formula	space group	theory	E_form [eV/atom]	measured
CuFeO(AsO₄)	C2/c, #15	r2SCAN+U	-1.35	-
C49-titanium disilicide	-	r²SCAN	-0.54	TiSi2 (Fddd): formation enthalpy = -42.9 kcal/mol (298 K)
Na₃LuBr₆	P2₁/c, #14	GGA-PBE	-1.68	-
BaGaSiH	P6₃mc, #186	r²SCAN	-0.49	-
GeClF₃	Cmc2₁, #36	r2SCAN+D4	-2.18	-
NiCoF₄	I4₁md, #109	r2SCAN+U	-2.34	-
RbBa₂Nb₃O₁₀	Cmcm, #63	r²SCAN	-3.02	-
LaPt₃B₂	P6/mmm, #191	r²SCAN	-0.59	-
copper ditelluride	Pa3̄, #205	r²SCAN	-0.01	-
Li₂MnCl₄	Imma, #74	r2SCAN+U	-1.88	-
Cs3Co4O8	P-4	r2SCAN+U	-1.30	-
MnPdZnAl	F4̄3m, #216	r²SCAN	-0.42	-
gamma-manganese oxyhydroxide	P2₁/c, #14	r2SCAN+rVV10	-1.75	formation enthalpy = -577 kJ/mol (monoclinic, 298 K)
Th₄Pa₃Ru₃	P6₃mc, #186	r²SCAN	-0.36	-
La₃Mo₄O₁₆F	P1̄, #2	r2SCAN+rVV10	-2.85	-
Na₂GeN₂	P4̄m2, #115	HSEsol	0.04	-